First-principles data

DFT-PBEsol run on HgTaO₃ [P4₁2₁2] finished: magnetic moment = 0.0 μB/atom
Boltzmann equation in the hybrid HSE06 run on HfPtSi [F-43m], temperature: 300 finished: mean lattice thermal conductivity at 300 K by the Boltzmann equation in HSE06 = 28.05 W/(m K), lattice thermal conductivity in its worst direction at 300 K by the Boltzmann equation in HSE06 = 28.05 W/(m K), ratio of the best direction's lattice thermal conductivity to the worst's at 300 K by the Boltzmann equation in HSE06 = 1.00, mean width of the phonons, as a share of their frequency, at 300 K by the Boltzmann equation in HSE06 = 0.23 %, share of the lattice thermal conductivity that is tunnelling between modes at 300 K by the Boltzmann equation in HSE06 = 0.33 %
r2SCAN+rVV10 run on Bi₂OF₃ [Pn3̄m] finished: magnetic moment = 0.0 μB/atom
r2SCAN+rVV10 run on CsZnBrCl2 [Pnma] finished: density = 3.70 g/cm³, energy above competing phases = 34 meV/atom, cohesive energy = 3.01 eV/atom
r2SCAN's bands fitted to HSE06's (with spin-orbit coupling) run on Cd₄Te₃S [Pmm2] finished: band gap of the bands used, in HSE06 with spin-orbit coupling = 1.15 eV
r2SCANh run on CrB₄O₆N [F4̄3m] finished: volume = 8 Å³/atom
r2SCAN+U+rVV10 run on NbV₃O₄(PO₄)₄ [P4] finished: share of the heat-carrying phonons' scattering that is by four-phonon collisions at 300 K by the Boltzmann equation in r2SCAN+U = 6.0 %, free path beyond which half of the heat is carried at 300 K by the Boltzmann equation in r2SCAN+U = 49.5 nm
DFT (r2SCAN) run on CoCuAl3 [P4/nmm] finished: formation energy = -0.3 eV/atom
DFT (r2SCAN) run on LaSeS [P2₁/c] finished: shear modulus = 41 GPa, Young's modulus = 102 GPa
DD-RSH-CAM run on SiS [Cmc2₁] finished: computed excess of the least direct gap over the band gap by DD-RSH-CAM = 0.12 eV
MPB, on r2SCAN with the gap of HSE06 run on Be₇C₂N₂ [Fd3̄m] finished: shortest wavelength at which a waveguide's dispersion is anomalous = 596 nm
DFT (r2SCAN) run on TiWC₂ [R3̄m] finished: formation energy = -0.5 eV/atom
DFT (r2SCAN) run on TaMo [Cmmm] finished: bulk modulus = 241 GPa
DFT (r2SCAN) run on Sc₂NiCu [Fm3̄m] finished: magnetic moment = 0.0 μB/atom
DFT (r2SCAN) run on Rh₆Sn₅Bi [P2₁/m], (021)-oriented surface finished: work function = 4.4 eV
r2SCAN+rVV10 run on Ca2CdBi2 [Cmc21] finished: density = 6.60 g/cm³, energy above competing phases = -8 meV/atom, cohesive energy = 2.97 eV/atom
DFT (r2SCAN) run on ZrTiO₄ [P2/c], (010)-oriented surface finished: surface energy = 0.7 J/m2
DFT (r2SCAN) run on HfNbN₂ [R3̄m] finished: volume = 11 Å³/atom
hybrid DFT (HSE06) run on Sr₂CuO₂F₂ [I4/mmm] finished: free path beyond which half of the heat is carried at 300 K by the Boltzmann equation in HSE06 = 20.4 nm, share of the heat-carrying phonons' scattering that is by four-phonon collisions at 300 K by the Boltzmann equation in HSE06 = 7.5 %
DFT (r2SCAN) run on Li₃Cu [Pnma] finished: formation energy = 0.1 eV/atom
DFT (r2SCAN) run on Ta₄C₃SCl [R3m] finished: bulk modulus = 91 GPa
phonons alone in r2SCAN, at 300 K run on TiMo₂C₃ [P6₃/mmc], spin-orbit: if heavy finished: phonon-limited resistivity at 300 K = 24.88 μΩ cm, mean free path of electrons at 300 K in r2SCAN, with any correction for spin-orbit coupling = 11.8 nm
r2SCAN+rVV10 run on Pb₁₂Bi₂Se₁₅ [I4/m] finished: density = 7.94 g/cm³, energy above competing phases = 19 meV/atom, cohesive energy = 3.47 eV/atom
hybrid DFT (HSE06) run on V₃SbO₁₀ [P4/n] finished: computed band gap = 2.3 eV
DFT-PBEsol run on Ru₄RhPdAg₆Zn₃Ge₂Si [P4mm] finished: magnetic moment = 0.0 μB/atom
a learned potential, in random cells that it relaxed and DFT didn't run on Pd5Ag3Au4 [P-4m2], pair: Ag Au finished: ordering energy by a learned potential, in cells that it relaxed and DFT didn't = 7 meV per atom
DFT (r2SCAN) run on LiTaW₃N₆ [P6₃22] finished: formation energy = -1.0 eV/atom
r2SCAN+rVV10 run on TaNbPo6 [Amm2] finished: bulk modulus = 41 GPa
DFT (r2SCAN) run on TlHf2V3O12 [R-3c] finished: bulk modulus = 97 GPa
DFT (r2SCAN) run on Ca2H2Te [I4/mmm] finished: shear modulus = 29 GPa, Young's modulus = 72 GPa
r2SCAN with the gap of G₀W₀@r2SCAN, with independent particles run on cubic KTaO₃, gap: G0W0, wavelength: 193, period: 100, width: 30, height: 150 finished: film's refractive index n at 193 nm = 2.35, film's extinction coefficient k at 193 nm = 1.02
r2SCAN+U run on Ba₇Mn₄O₁₅ [P2₁/c] finished: formation energy = -2.7 eV/atom